compound & space group & system & theory & remark & total energy minus that of the Pm configuration in which 46% of pairs are unlike [meV/atom] \\
\hline
Al$_2$GaScN$_4$ & P1, No. 1 & - & AM05 & doubtful: it includes the strain energy of another functional's geometry & -2.995 \\
SnAl$_2$ZnN$_4$ & Pm, No. 6 & Pm order with 62% unlike pairs & RPA@r2SCAN & - & 2.973 \\